First-principles data

When Zn₃HgS₃Te (space group R3m) (ε_biax = -1.6% in the (0001) plane) is calculated with N12, the atomic volume is 22 Å^3/atom.

We ran r2SCAN+D3(BJ) on TaMoReSe6 (space group Cm) and found that its atomic volume is 21 Å^3/atom.

We ran PBEsol on MnTl₂SiSe₄ (space group I4̄2m) and found that its atomic volume is 25 Å^3/atom.

When Ir₇Ge₂Si₂ (space group P3m1) is calculated with PET-MAD-S 1.6 (machine-learned potential), the atomic volume is 15 Å^3/atom.